First-principles data

compound  symmetry  method  remark  result
Zn$_3$BeS$_4$  I-42m, #121  HLE17  -  hole mass (harmonic mean over directions) 0.546 m_e
MgAl2Se4  Cccm  DFT-LDA  -  hole mass (harmonic mean over directions) 0.732 m_e
BiFrCl$_6$  R-3, #148  SOGGA  doubtful  hole mass (harmonic mean over directions) 2.960 m_e
Ta$_2$MgS$_6$  C2/m, #12  r2SCAN meta-GGA  doubtful  hole mass (harmonic mean over directions) 1.353 m_e
Zn$_2$Cd$_2$S$_3$Se  Cmm2, #35  r2SCAN meta-GGA  -  hole mass (harmonic mean over directions) 0.361 m_e
Cs$_3$TeO$_4$Cl  P-43m, #215  DFT (PBEsol)  doubtful  hole mass (harmonic mean over directions) 3.777 m_e
Pb$_2$Sn$_2$STe$_2$Se  Pm, #6  r2SCAN meta-GGA  -  hole mass (harmonic mean over directions) 0.678 m_e
Mg$_2$CaS$_3$  P-3m1, #164  mBJ  -  hole mass (harmonic mean over directions) 0.661 m_e
Ga$_2$AlAg$_3$Se$_6$  P31m, #157  mTASK  doubtful  hole mass (harmonic mean over directions) 0.487 m_e
In$_2$BAlSb$_2$P$_2$  P1, #1  r2SCAN meta-GGA  -  hole mass (harmonic mean over directions) 0.141 m_e
Ba2YAu5S6  C2/m  DFT (PBEsol)  -  hole mass (harmonic mean over directions) 0.495 m_e; shear modulus (Hill average) 18.26 GPa; Young's modulus (Hill average) 49.43 GPa; Poisson's ratio (Hill average) 0.353; longitudinal speed of sound in a polycrystal 3.128 km/s
Sb$_4$SSe$_3$Te$_2$  R3m, #160  PBEsol+D3(BJ)  -  hole mass (harmonic mean over directions) 1.102 m_e
lithium niobate-type TiMgO$_3$  -  DFT (PBEsol)  -  hole mass (harmonic mean over directions) 1.851 m_e; shear modulus (Hill average) 84.95 GPa; Young's modulus (Hill average) 219.0 GPa; elastic constant C11 320.9 GPa; elastic constant C12 130.1 GPa
BaSrCa2Bi2O  I4mm  r2SCAN meta-GGA  -  hole mass (harmonic mean over directions) 0.233 m_e
Zn$_2$Mg$_3$O$_5$  R-3m, #166  LMBJ  -  hole mass (harmonic mean over directions) 1.462 m_e
Ga$_2$In$_2$Se$_3$Te  Cm, #8  TASK  -  hole mass (harmonic mean over directions) 0.345 m_e
MgPbSe$_2$  R3m, #160  MS-PBEl  -  hole mass (harmonic mean over directions) 0.874 m_e
Ga$_2$S$_2$BrI  Pmm2, #25  HSE06+D3(BJ)  doubtful  hole mass (harmonic mean over directions) 0.432 m_e
Cd$_2$MgSSe$_2$  Cmc2$_1$, #36  vdW-DF2  -  hole mass (harmonic mean over directions) 0.345 m_e
RuYKH$_6$  F-43m, #216  HSE06 hybrid DFT  doubtful  hole mass (harmonic mean over directions) 5.946 m_e
In$_3$CsBr$_4$  Cmmm, #65  r2SCAN+SOC  doubtful  hole mass (harmonic mean over directions) 0.367 m_e
Ga2TeSe  Pm  DFT-LDA  -  hole mass (harmonic mean over directions) 0.159 m_e; shear modulus (Hill average) 17.06 GPa; Young's modulus (Hill average) 42.77 GPa; highest zone-centre vibration of the computed cell 299.0 cm⁻¹; energy of mixing from GaSe and GaTe in the R3m structure 14.07 meV/atom; Poisson's ratio (Hill average) 0.254
SnCa$_2$GeP$_4$  I-4, #82  r2SCAN meta-GGA  -  hole mass (harmonic mean over directions) 0.436 m_e
Rb2PbF2Cl2  I4/mmm  DFT (PBEsol)  -  hole mass (harmonic mean over directions) 0.589 m_e; shear modulus (Hill average) 11.50 GPa; Young's modulus (Hill average) 29.93 GPa; elastic constant C11 65.51 GPa; elastic constant C12 16.25 GPa